- NbTaLi2O6 in R3, No. 146: LDA (remark: doubtful: it includes the strain energy of another functional's geometry) mixing enthalpy with respect to R3c LiTaO3 and R3c LiNbO3 1.456 meV per atom